{"formula": "CuS2", "sg": "Pnnm", "xc": "LAK", "remark": "not checked against measurements", "Sharvin conductance per unit area through the (111) plane [×10¹⁵ S/m²]": 0.613, "mean ballistic G/A, averaged over all planes [×10¹⁵ S/m²]": 0.612}
{"formula": "Al3Ru2", "sg": "I4/mmm, no. 139", "case": "geometry optimized at the r²SCAN level", "xc": "DFT (r2SCAN)", "Sharvin conductance per unit area through the (001) plane [×10¹⁵ S/m²]": 0.285, "Sharvin conductance per unit area through the (100) plane [×10¹⁵ S/m²]": 0.488, "Sharvin conductance per unit area through the (110) plane [×10¹⁵ S/m²]": 0.515, "Sharvin conductance per unit area through the (101) plane [×10¹⁵ S/m²]": 0.481, "Sharvin conductance per unit area through the (111) plane [×10¹⁵ S/m²]": 0.512}
{"formula": "NiAs-type scandium monotelluride", "case": "geometry optimized at the r²SCAN level", "xc": "LAK", "remark": "without dispersion, so weakly bound layers or chains may lie too far apart", "Sharvin conductance per unit area through the (0001) plane [×10¹⁵ S/m²]": 0.495, "Sharvin conductance per unit area through the (10-10) plane [×10¹⁵ S/m²]": 0.295, "Sharvin conductance per unit area through the (11-20) plane [×10¹⁵ S/m²]": 0.311, "Sharvin conductance per unit area through the (10-11) plane [×10¹⁵ S/m²]": 0.361}
{"formula": "NbReSi", "sg": "P-62m", "case": "r2SCAN structure", "xc": "hybrid DFT (HSE06)", "Sharvin conductance per unit area through the (0001) plane [×10¹⁵ S/m²]": 0.550, "Sharvin conductance per unit area through the (10-10) plane [×10¹⁵ S/m²]": 0.272, "Sharvin conductance per unit area through the (11-20) plane [×10¹⁵ S/m²]": 0.271, "Sharvin conductance per unit area through the (10-11) plane [×10¹⁵ S/m²]": 0.499}
{"formula": "Ti3AuH3", "sg": "Pm-3n", "case": "r2SCAN structure", "xc": "hybrid DFT (HSE06)", "Sharvin conductance per unit area through the (001) plane [×10¹⁵ S/m²]": 0.233, "Sharvin conductance per unit area through the (110) plane [×10¹⁵ S/m²]": 0.242, "Sharvin conductance per unit area through the (111) plane [×10¹⁵ S/m²]": 0.247}
{"formula": "Nb5Sb4", "sg": "I4/m, no. 87", "case": "geometry optimized at the r²SCAN level", "xc": "DFT (PBEsol)", "Sharvin conductance per unit area through the (001) plane [×10¹⁵ S/m²]": 0.348, "Sharvin conductance per unit area through the (100) plane [×10¹⁵ S/m²]": 0.297, "Sharvin conductance per unit area through the (110) plane [×10¹⁵ S/m²]": 0.269, "Sharvin conductance per unit area through the (101) plane [×10¹⁵ S/m²]": 0.343, "Sharvin conductance per unit area through the (111) plane [×10¹⁵ S/m²]": 0.339}
{"formula": "NiTaB", "sg": "Cmcm, no. 63", "case": "r²SCAN geometry, c < a < b setting", "xc": "r2SCAN+SOC", "Sharvin conductance per unit area through the (001) plane [×10¹⁵ S/m²]": 0.464, "Sharvin conductance per unit area through the (100) plane [×10¹⁵ S/m²]": 0.543, "Sharvin conductance per unit area through the (010) plane [×10¹⁵ S/m²]": 0.223, "Sharvin conductance per unit area through the (110) plane [×10¹⁵ S/m²]": 0.533, "Sharvin conductance per unit area through the (101) plane [×10¹⁵ S/m²]": 0.507, "Sharvin conductance per unit area through the (011) plane [×10¹⁵ S/m²]": 0.454}
{"formula": "RuZr5Sb3", "sg": "P63/mcm, no. 193", "case": "geometry optimized at the r²SCAN level", "xc": "hybrid DFT (HSE06)", "Sharvin conductance per unit area through the (0001) plane [×10¹⁵ S/m²]": 0.429, "Sharvin conductance per unit area through the (10-10) plane [×10¹⁵ S/m²]": 0.298, "Sharvin conductance per unit area through the (11-20) plane [×10¹⁵ S/m²]": 0.298, "Sharvin conductance per unit area through the (10-11) plane [×10¹⁵ S/m²]": 0.391}
{"formula": "Au2Y", "sg": "I4/mmm, no. 139", "xc": "TASK", "remark": "not checked against measurements", "Sharvin conductance per unit area through the (001) plane [×10¹⁵ S/m²]": 0.514, "Sharvin conductance per unit area through the (100) plane [×10¹⁵ S/m²]": 0.446, "Sharvin conductance per unit area through the (110) plane [×10¹⁵ S/m²]": 0.459, "Sharvin conductance per unit area through the (101) plane [×10¹⁵ S/m²]": 0.469, "Sharvin conductance per unit area through the (111) plane [×10¹⁵ S/m²]": 0.469, "mean ballistic G/A, averaged over all planes [×10¹⁵ S/m²]": 0.486}
{"formula": "Cu2SrSb2", "sg": "P4/nmm, no. 129", "case": "geometry optimized at the r²SCAN level", "xc": "LAK", "Sharvin conductance per unit area through the (001) plane [×10¹⁵ S/m²]": 0.189, "Sharvin conductance per unit area through the (100) plane [×10¹⁵ S/m²]": 0.487, "Sharvin conductance per unit area through the (110) plane [×10¹⁵ S/m²]": 0.424, "Sharvin conductance per unit area through the (101) plane [×10¹⁵ S/m²]": 0.458, "Sharvin conductance per unit area through the (111) plane [×10¹⁵ S/m²]": 0.414}
{"formula": "o-RuScSi", "case": "r2SCAN-relaxed structure, b < a < c", "xc": "r2SCAN+SOC", "Sharvin conductance per unit area through the (111) plane [×10¹⁵ S/m²]": 0.594}
{"formula": "RbTe2O6", "sg": "Fd-3m, no. 227", "case": "geometry optimized at the r²SCAN level", "xc": "LAK", "remark": "its Fermi surface is small, so slight doping could change this greatly", "Sharvin conductance per unit area through the (001) plane [×10¹⁵ S/m²]": 0.0431, "Sharvin conductance per unit area through the (110) plane [×10¹⁵ S/m²]": 0.0476, "Sharvin conductance per unit area through the (111) plane [×10¹⁵ S/m²]": 0.0495}
{"formula": "La4As3", "sg": "I-43d, no. 220", "case": "geometry optimized at the r²SCAN level", "xc": "hybrid DFT (HSE06)", "remark": "without dispersion, so weakly bound layers or chains may lie too far apart", "Sharvin conductance per unit area through the (001) plane [×10¹⁵ S/m²]": 0.331, "Sharvin conductance per unit area through the (110) plane [×10¹⁵ S/m²]": 0.323, "Sharvin conductance per unit area through the (111) plane [×10¹⁵ S/m²]": 0.325}
{"formula": "calcium disilicide", "sg": "I41/amd, no. 141", "case": "geometry optimized at the r²SCAN level", "xc": "LAK", "Sharvin conductance per unit area through the (001) plane [×10¹⁵ S/m²]": 0.243, "Sharvin conductance per unit area through the (100) plane [×10¹⁵ S/m²]": 0.353, "Sharvin conductance per unit area through the (110) plane [×10¹⁵ S/m²]": 0.392, "Sharvin conductance per unit area through the (101) plane [×10¹⁵ S/m²]": 0.346, "Sharvin conductance per unit area through the (111) plane [×10¹⁵ S/m²]": 0.388}
{"formula": "ScCo2Si2", "sg": "I4/mmm", "xc": "TASK", "remark": "not checked against measurements", "Sharvin conductance per unit area through the (001) plane [×10¹⁵ S/m²]": 0.626, "Sharvin conductance per unit area through the (100) plane [×10¹⁵ S/m²]": 0.460, "Sharvin conductance per unit area through the (110) plane [×10¹⁵ S/m²]": 0.448, "Sharvin conductance per unit area through the (101) plane [×10¹⁵ S/m²]": 0.483, "Sharvin conductance per unit area through the (111) plane [×10¹⁵ S/m²]": 0.471, "mean ballistic G/A, averaged over all planes [×10¹⁵ S/m²]": 0.520}
{"formula": "Ca2Hg", "sg": "Pnma", "case": "r2SCAN structure, axes b < a < c", "xc": "LAK", "Sharvin conductance per unit area through the (001) plane [×10¹⁵ S/m²]": 0.267, "Sharvin conductance per unit area through the (100) plane [×10¹⁵ S/m²]": 0.268, "Sharvin conductance per unit area through the (010) plane [×10¹⁵ S/m²]": 0.439, "Sharvin conductance per unit area through the (110) plane [×10¹⁵ S/m²]": 0.405, "Sharvin conductance per unit area through the (101) plane [×10¹⁵ S/m²]": 0.273, "Sharvin conductance per unit area through the (011) plane [×10¹⁵ S/m²]": 0.417}
{"formula": "RuTiSi", "sg": "Pnma, no. 62", "case": "r2SCAN-relaxed structure, b < a < c", "xc": "LAK", "Sharvin conductance per unit area through the (111) plane [×10¹⁵ S/m²]": 0.108}
{"formula": "L12 Rh3Ti", "case": "geometry optimized at the r²SCAN level", "xc": "LAK", "Sharvin conductance per unit area through the (001) plane [×10¹⁵ S/m²]": 1.03, "Sharvin conductance per unit area through the (110) plane [×10¹⁵ S/m²]": 1.02, "Sharvin conductance per unit area through the (111) plane [×10¹⁵ S/m²]": 1.05}
{"formula": "ZrRhP", "sg": "Pnma", "case": "r2SCAN structure, axes b < a < c", "xc": "DFT (PBEsol)", "Sharvin conductance per unit area through the (001) plane [×10¹⁵ S/m²]": 0.0602, "Sharvin conductance per unit area through the (100) plane [×10¹⁵ S/m²]": 0.0563, "Sharvin conductance per unit area through the (010) plane [×10¹⁵ S/m²]": 0.0577, "Sharvin conductance per unit area through the (110) plane [×10¹⁵ S/m²]": 0.0569, "Sharvin conductance per unit area through the (101) plane [×10¹⁵ S/m²]": 0.0570, "Sharvin conductance per unit area through the (011) plane [×10¹⁵ S/m²]": 0.0581}
{"formula": "RbGa7", "sg": "R-3m", "case": "r2SCAN structure", "xc": "r2SCAN+SOC", "Sharvin conductance per unit area through the (0001) plane [×10¹⁵ S/m²]": 0.0524, "Sharvin conductance per unit area through the (10-10) plane [×10¹⁵ S/m²]": 0.184, "Sharvin conductance per unit area through the (11-20) plane [×10¹⁵ S/m²]": 0.186, "Sharvin conductance per unit area through the (10-11) plane [×10¹⁵ S/m²]": 0.180}
{"formula": "rock-salt LaSe", "sg": "Fm-3m", "case": "r2SCAN structure", "xc": "hybrid DFT (HSE06)", "remark": "without dispersion, so weakly bound layers or chains may lie too far apart", "Sharvin conductance per unit area through the (001) plane [×10¹⁵ S/m²]": 0.586, "Sharvin conductance per unit area through the (110) plane [×10¹⁵ S/m²]": 0.618, "Sharvin conductance per unit area through the (111) plane [×10¹⁵ S/m²]": 0.629}
{"formula": "rock-salt lutetium monotelluride", "case": "geometry optimized at the r²SCAN level", "xc": "DFT (PBEsol)", "remark": "without dispersion, so weakly bound layers or chains may lie too far apart; the lattice has imaginary phonons at 295 K in one or more functionals", "Sharvin conductance per unit area through the (001) plane [×10¹⁵ S/m²]": 0.595, "Sharvin conductance per unit area through the (110) plane [×10¹⁵ S/m²]": 0.667, "Sharvin conductance per unit area through the (111) plane [×10¹⁵ S/m²]": 0.700}
{"formula": "ZnBaSi", "sg": "P63/mmc, no. 194", "case": "geometry optimized at the r²SCAN level", "xc": "DFT (PBEsol)", "Sharvin conductance per unit area through the (0001) plane [×10¹⁵ S/m²]": 0.0994, "Sharvin conductance per unit area through the (10-10) plane [×10¹⁵ S/m²]": 0.199, "Sharvin conductance per unit area through the (11-20) plane [×10¹⁵ S/m²]": 0.200, "Sharvin conductance per unit area through the (10-11) plane [×10¹⁵ S/m²]": 0.192}
{"formula": "PdLi2", "sg": "P6/mmm, no. 191", "xc": "LAK", "remark": "not checked against measurements; the lattice has imaginary phonons at 295 K in one or more functionals", "Sharvin conductance per unit area through the (0001) plane [×10¹⁵ S/m²]": 0.833, "Sharvin conductance per unit area through the (10-10) plane [×10¹⁵ S/m²]": 0.433, "Sharvin conductance per unit area through the (11-20) plane [×10¹⁵ S/m²]": 0.418, "Sharvin conductance per unit area through the (10-11) plane [×10¹⁵ S/m²]": 0.721, "mean ballistic G/A, averaged over all planes [×10¹⁵ S/m²]": 0.598}
{"formula": "IrZr", "sg": "Cmcm, no. 63", "case": "relaxed using the r2SCAN functional, a the shortest axis and b the longest", "xc": "DFT (PBEsol)", "Sharvin conductance per unit area through the (111) plane [×10¹⁵ S/m²]": 0.551}
{"formula": "InPd5Se", "sg": "P4/mmm, no. 123", "case": "geometry optimized at the r²SCAN level", "xc": "DFT (PBEsol)", "Sharvin conductance per unit area through the (001) plane [×10¹⁵ S/m²]": 0.412, "Sharvin conductance per unit area through the (100) plane [×10¹⁵ S/m²]": 0.382, "Sharvin conductance per unit area through the (110) plane [×10¹⁵ S/m²]": 0.422, "Sharvin conductance per unit area through the (101) plane [×10¹⁵ S/m²]": 0.412, "Sharvin conductance per unit area through the (111) plane [×10¹⁵ S/m²]": 0.420}
{"formula": "IrSrP", "sg": "P213, no. 198", "case": "geometry optimized at the r²SCAN level", "xc": "DFT (r2SCAN)", "Sharvin conductance per unit area through the (001) plane [×10¹⁵ S/m²]": 0.187, "Sharvin conductance per unit area through the (110) plane [×10¹⁵ S/m²]": 0.196, "Sharvin conductance per unit area through the (111) plane [×10¹⁵ S/m²]": 0.208}
{"formula": "Rh2Sb", "sg": "Pnma, no. 62", "case": "r2SCAN-relaxed structure, b < a < c", "xc": "hybrid DFT (HSE06)", "Sharvin conductance per unit area through the (001) plane [×10¹⁵ S/m²]": 0.331, "Sharvin conductance per unit area through the (100) plane [×10¹⁵ S/m²]": 0.256, "Sharvin conductance per unit area through the (010) plane [×10¹⁵ S/m²]": 0.304, "Sharvin conductance per unit area through the (110) plane [×10¹⁵ S/m²]": 0.297, "Sharvin conductance per unit area through the (101) plane [×10¹⁵ S/m²]": 0.304, "Sharvin conductance per unit area through the (011) plane [×10¹⁵ S/m²]": 0.322}
{"formula": "Zn2La", "sg": "Imma, no. 74", "case": "relaxed using the r2SCAN functional, a the shortest axis and b the longest", "xc": "LAK", "Sharvin conductance per unit area through the (001) plane [×10¹⁵ S/m²]": 0.491, "Sharvin conductance per unit area through the (100) plane [×10¹⁵ S/m²]": 0.518, "Sharvin conductance per unit area through the (010) plane [×10¹⁵ S/m²]": 0.539, "Sharvin conductance per unit area through the (110) plane [×10¹⁵ S/m²]": 0.555, "Sharvin conductance per unit area through the (101) plane [×10¹⁵ S/m²]": 0.515, "Sharvin conductance per unit area through the (011) plane [×10¹⁵ S/m²]": 0.531}
{"formula": "Fe2P-type Pt2Ge", "case": "geometry optimized at the r²SCAN level", "xc": "LAK", "Sharvin conductance per unit area through the (0001) plane [×10¹⁵ S/m²]": 0.455, "Sharvin conductance per unit area through the (10-10) plane [×10¹⁵ S/m²]": 0.306, "Sharvin conductance per unit area through the (11-20) plane [×10¹⁵ S/m²]": 0.316, "Sharvin conductance per unit area through the (10-11) plane [×10¹⁵ S/m²]": 0.414}
{"formula": "Ga3Ta5", "sg": "I4/mcm, no. 140", "case": "geometry optimized at the r²SCAN level", "xc": "r2SCAN+SOC", "Sharvin conductance per unit area through the (001) plane [×10¹⁵ S/m²]": 0.410, "Sharvin conductance per unit area through the (100) plane [×10¹⁵ S/m²]": 0.227, "Sharvin conductance per unit area through the (110) plane [×10¹⁵ S/m²]": 0.217, "Sharvin conductance per unit area through the (101) plane [×10¹⁵ S/m²]": 0.391, "Sharvin conductance per unit area through the (111) plane [×10¹⁵ S/m²]": 0.372}
{"formula": "SnCuZr", "sg": "Pnma, no. 62", "case": "r2SCAN-relaxed structure, b < a < c", "xc": "hybrid DFT (HSE06)", "Sharvin conductance per unit area through the (001) plane [×10¹⁵ S/m²]": 0.262, "Sharvin conductance per unit area through the (100) plane [×10¹⁵ S/m²]": 0.413, "Sharvin conductance per unit area through the (010) plane [×10¹⁵ S/m²]": 0.288, "Sharvin conductance per unit area through the (110) plane [×10¹⁵ S/m²]": 0.336, "Sharvin conductance per unit area through the (101) plane [×10¹⁵ S/m²]": 0.384, "Sharvin conductance per unit area through the (011) plane [×10¹⁵ S/m²]": 0.286}